DFT results

- amorphous SiO2 with a surface F coverage of 4.1 nm⁻², etch step (*O)SiF3 + HF(g) + HF(g) → *OH + HF(g) + SiF4(g) (HF breaking the last Si-O back bond, with a second HF as the proton's relay; once the site has reacted with 2 HF), at the Si that starts bonded to F at 1.56, F at 1.57, F at 1.57 and O at 1.60 Å, whose 1.60 Å bond breaks, 1.45 nm² cell: RPBE//r2SCAN+rVV10 (remark: not checked against measurements; one patch of a glass that a learned potential made; one site of one small amorphous model; the surface is metastable, as it has a lower form) combined adsorption energy E_ads of both molecules in the pre-reaction complex (negative if favourable) -0.64 eV, ΣE(isolated products) − ΣE(isolated reactants) -0.61 eV, final-state energy relative to the separated reactants (products still adsorbed) 0.12 eV, E(both gaseous products desorbed) − E(both adsorbed) -0.74 eV